Calculated properties

trigonal ordered Rb1.5Na0.5OsO4 (space group #164) by r2SCAN meta-GGA => magnetic moment per atom 0.0 Bohr magnetons per atom
cubic Co3GaC (space group #221) by r2SCAN meta-GGA => magnetic moment per atom 0.6 Bohr magnetons per atom